Formula; Case; Theory; Remark; Result
amorphous In2O3; "O atom (bonded to 3 In; 3.62 Å from the defect) at an O vacancy with one H 3.8 Å away (charge -1; as H on metal; the missing O was bonded to 3 In; the metals nearest to the vacant site are In at 1.8 Å, In at 1.9 Å, In at 2.2 Å, In at 3.5 Å and In at 3.5 Å)"; DFT-r2SCAN; "such values missed their lab check; a learned potential made the glass; it may ionize in a larger cell; metals trap two of the electrons, and in HSE06 such forms are almost never as stable as charge +1; the sign means little, as η is near 1"; "nuclear quadrupole coupling constant C_Q of ¹⁷O 4.10 MHz; quadrupole asymmetry parameter η 0.97"
amorphous In-Ga-Zn oxide (In:Ga:Zn = 3:2:1); O atom (bonded to 1 In, 1 Ga and 1 Zn at 1.84 to 2.05 Å), defect-free, quenched sample 6; LAK on r2SCAN geometries; "such values missed their lab check; a learned potential made the glass"; nuclear quadrupole coupling constant C_Q of ¹⁷O 4.94 MHz
In-Zn-O in the amorphous phase (In:Zn at. ratio 1:2); "O atom (bonded to 2 In and 2 Zn; 3.94 Å from the defect) (the higher in coupling of 2 such) at an O vacancy holding two H (charge +2; as one H on metal and a hydroxyl; the missing O was bonded to 2 In and 2 Zn; nearest metals In at 2.1 Å, Zn at 2.1 Å, Zn at 2.4 Å, In at 2.8 Å and Zn at 3.0 Å)"; LAK on r2SCAN geometries; "such values missed their lab check; a learned potential made the glass"; nuclear quadrupole coupling constant C_Q of ¹⁷O 1.54 MHz
Ga₂O₃ with an amorphous structure; "O atom (bonded to 3 Ga; 3.77 Å from the defect) at an O vacancy holding one H (charge -1; as H on metal; the missing O was bonded to 3 Ga; nearest metals Ga at 1.9 Å, Ga at 1.9 Å, Ga at 2.0 Å, Ga at 2.6 Å and Ga at 3.2 Å)"; HSE06 on r2SCAN geometries; "such values missed their lab check; a learned potential made the glass; metals trap two of the electrons"; nuclear quadrupole coupling constant C_Q of ¹⁷O 5.25 MHz
Ga-Zn-O in the amorphous phase (Ga:Zn at. ratio 5:1); "O atom (bonded to 3 Ga; 3.35 Å from the defect) at interstitial H (charge +1; as a hydroxyl; nearest metals Ga at 2.4 Å, Ga at 2.4 Å, Ga at 2.4 Å, Ga at 2.5 Å and Ga at 2.9 Å)"; DFT-r2SCAN; "such values missed their lab check; a learned potential made the glass"; "nuclear quadrupole coupling constant C_Q of ¹⁷O 5.48 MHz; quadrupole asymmetry parameter η 0.55"
amorphous In-Ga-Zn-O (In:Ga:Zn = 1:4:1); O atom (bonded to 1 In and 2 Ga at 1.81 to 2.13 Å), quenched sample no. 4, free of defects; LAK on r2SCAN geometries; "such values missed their lab check; a learned potential made the glass"; nuclear quadrupole coupling constant C_Q of ¹⁷O 6.23 MHz
In-Ga-O in the amorphous phase (In:Ga at. ratio 1:5); O atom (bonded to 1 In and 2 Ga at 1.79 to 2.34 Å), quenched sample no. 8, free of defects; LAK on r2SCAN geometries; "such values missed their lab check; a learned potential made the glass"; nuclear quadrupole coupling constant C_Q of ¹⁷O 5.13 MHz
Ga-Zn-O in the amorphous phase (Ga:Zn at. ratio 2:1); "O atom (bonded to 2 Ga and 1 Zn; 3.22 Å from the defect) at interstitial H (charge -1; as a hydroxyl; nearest metals Ga at 2.4 Å, Zn at 2.5 Å, Zn at 3.1 Å, Ga at 3.1 Å and Zn at 3.2 Å)"; HSE06 on r2SCAN geometries; "such values missed their lab check; a learned potential made the glass; it may ionize in a larger cell; metals trap two of the electrons"; nuclear quadrupole coupling constant C_Q of ¹⁷O 4.70 MHz
amorphous In-Ga-Zn-O (In:Ga:Zn = 2:1:1); "O atom (bonded to 1 In, 1 Ga and 1 Zn; 3.86 Å from the defect) at an O vacancy (charge +2; the missing O was bonded to 1 In and 2 Ga; nearest metals Ga at 1.7 Å, Ga at 2.2 Å, In at 2.3 Å, Zn at 3.1 Å and In at 3.3 Å)"; HSE06 on r2SCAN geometries; "such values missed their lab check; a learned potential made the glass; includes a lasting rearrangement of the glass"; nuclear quadrupole coupling constant C_Q of ¹⁷O 4.63 MHz
InGaZnO₄ (amorphous, quench rate = 3 K/ps); "O atom (bonded to 2 In and 2 Ga; 3.26 Å from the defect) at interstitial H (charge +1; as a hydroxyl; nearest metals Ga at 2.4 Å, Zn at 2.5 Å, In at 2.9 Å, Zn at 3.0 Å and Ga at 3.3 Å)"; LAK on r2SCAN geometries; "such values missed their lab check; a learned potential made the glass; the sign means little, as η is near 1"; nuclear quadrupole coupling constant C_Q of ¹⁷O 2.29 MHz
In-Ga-O in the amorphous phase (In:Ga at. ratio 2:1); "O atom (bonded to 3 In and 1 Ga; to 2 In and 1 Ga without the defect; 3.36 Å from the defect) at an O vacancy (charge +2; the missing O was bonded to 4 In; nearest metals In at 2.3 Å, In at 2.3 Å, In at 2.5 Å, In at 2.7 Å and Ga at 3.8 Å)"; HSE06 on r2SCAN geometries; "such values missed their lab check; a learned potential made the glass"; nuclear quadrupole coupling constant C_Q of ¹⁷O 3.01 MHz
Ga-Zn-O in the amorphous phase (Ga:Zn at. ratio 1:1); "O atom (bonded to 1 Ga and 2 Zn; 2.80 Å from the defect) at an O vacancy holding one H (charge +1; as H on metal; the missing O was bonded to 1 Ga and 3 Zn; nearest metals Ga at 1.9 Å, Zn at 2.1 Å, Zn at 2.7 Å, Ga at 2.8 Å and Zn at 3.1 Å)"; DFT-r2SCAN; "such values missed their lab check; a learned potential made the glass"; "nuclear quadrupole coupling constant C_Q of ¹⁷O 5.56 MHz; quadrupole asymmetry parameter η 0.75"